Calculated properties

[CAM-B3LYP] Mg3P2O8 [Cmce]: calculated VBM–CBM gap = 10.51 eV